HfMo6Ti7 (space group Pm, no. 6) by HISS (remark: doubtful: it includes the strain energy of another functional's geometry) => alloy formation enthalpy from the R-3m parent compounds Ti4Mo3 and Hf4Mo3 5.756 meV/atom